DFT results

1. WSi2 (110) (I4/mmm) on top of MgTiO3 (0001) (R-3): r2SCAN+rVV10 shortest distance across 2.63 Å, interface dipole 1.11 eV
2. C2 Ni5Ge3(100) on F-43m BP(110), fit 4: r2SCAN+rVV10 (remark: this method failed a lab check: work of separation) work of separation 2.47 J/m²
3. film of GaSb (100) (F-43m) on ZnAl2Te4 (100) (I-4): r2SCAN+rVV10 with HSE06 band edges valence offset (film less substrate) 0.898 eV, conduction offset (film less substrate) -0.684 eV
4. P42/mnm SnO2(101) on P-31m BaSb2O6(11-20): r2SCAN+rVV10 work of separation 1.38 J/m², shortest distance across 2.04 Å, interface dipole 1.30 eV
5. I4/mmm Nd2O2Te(103) on Pm-3m BaSnO3(110): r2SCAN+rVV10 work of separation 1.59 J/m², shortest distance across 2.11 Å, interface dipole -0.442 eV
6. bilayer CoBr2: r2SCAN+rVV10 (remark: this method failed a lab check: normal stiffness) normal stiffness 44.3 GPa/nm
7. NdZn (100) (Pm-3m)/AlInN2 (010) (Pmc2_1) [wurtzite (10-10)]: r2SCAN+rVV10 with HSE06 band edges (remark: this method failed a lab check: a barrier's change between two metals on one substrate; 4f levels left out) electron barrier 0.798 eV, hole barrier 1.72 eV
8. P-6m2 TaN(11-20) on Pmmn Ag3Sn(100): r2SCAN+rVV10 work of separation 2.21 J/m², shortest distance across 2.86 Å, contact potential -0.209 eV